Simulation summary

Ag2MgSnS4 (I-4)
functional: DFT (r2SCAN)
remark: signs depend on the cell's orientation
ionic part of the EO coefficient r$_{63}$: -1.84 pm/V
ionic part of the EO coefficient r$_{41}$: -1.76 pm/V
ionic part of the EO coefficient r$_{51}$: 0.03 pm/V
ionic part of the EO coefficient r$_{13}$: -0.02 pm/V

LaMg2H7 (P41212)
functional: DFT (r2SCAN)
remark: signs depend on the cell's orientation
ionic part of the EO coefficient r$_{41}$: 0.27 pm/V

RhSeF (P3m1)
functional: r²SCAN and r²SCAN+rVV10
remark: signs depend on the cell's orientation
ionic part of the EO coefficient r$_{51}$: -1.32 pm/V
ionic part of the EO coefficient r$_{22}$: -1.79 pm/V
ionic part of the EO coefficient r$_{13}$: -1.28 pm/V
ionic part of the EO coefficient r$_{33}$: -3.63 pm/V

strontium scandium aluminum oxide Sr$_6$Sc$_2$Al$_4$O$_{15}$ (C2, no. 5)
functional: DFT (r2SCAN)
remark: signs depend on the cell's orientation
ionic part of the EO coefficient r$_{22}$: 1.67 pm/V
ionic part of the EO coefficient r$_{12}$: 0.50 pm/V
ionic part of the EO coefficient r$_{41}$: 0.44 pm/V
ionic part of the EO coefficient r$_{61}$: -0.52 pm/V
ionic part of the EO coefficient r$_{52}$: 0.21 pm/V
ionic part of the EO coefficient r$_{63}$: -0.22 pm/V

silver zinc gallium sulfide AgZnGaS$_3$ (Cm, no. 8)
functional: DFT (r2SCAN)
remark: signs depend on the cell's orientation
ionic part of the EO coefficient r$_{11}$: 1.35 pm/V
ionic part of the EO coefficient r$_{33}$: -0.28 pm/V
ionic part of the EO coefficient r$_{31}$: -0.60 pm/V
ionic part of the EO coefficient r$_{53}$: -0.50 pm/V
ionic part of the EO coefficient r$_{51}$: -0.41 pm/V
ionic part of the EO coefficient r$_{13}$: -0.22 pm/V

AgBiSeS (P6$_3$mc, no. 186)
functional: r²SCAN and r²SCAN+rVV10
remark: signs depend on the cell's orientation
ionic part of the EO coefficient r$_{51}$: 1.09 pm/V
ionic part of the EO coefficient r$_{33}$: 0.72 pm/V
ionic part of the EO coefficient r$_{13}$: -1.58 pm/V

bikitaite (LiAlSi$_2$O$_6$·H$_2$O) (P1, no. 1)
functional: DFT (r2SCAN)
remark: signs depend on the cell's orientation
ionic part of the EO coefficient r$_{11}$: 0.43 pm/V
ionic part of the EO coefficient r$_{53}$: -0.38 pm/V
ionic part of the EO coefficient r$_{31}$: -0.29 pm/V
ionic part of the EO coefficient r$_{63}$: 0.33 pm/V
ionic part of the EO coefficient r$_{23}$: 0.17 pm/V
ionic part of the EO coefficient r$_{41}$: 0.24 pm/V

Ga$_5$P$_3$Te$_2$S (Pmm2, no. 25)
functional: DFT (r2SCAN)
remark: signs depend on the cell's orientation
ionic part of the EO coefficient r$_{51}$: 0.07 pm/V
ionic part of the EO coefficient r$_{23}$: 0.66 pm/V
ionic part of the EO coefficient r$_{42}$: 0.91 pm/V
ionic part of the EO coefficient r$_{13}$: -0.20 pm/V
ionic part of the EO coefficient r$_{33}$: 0.14 pm/V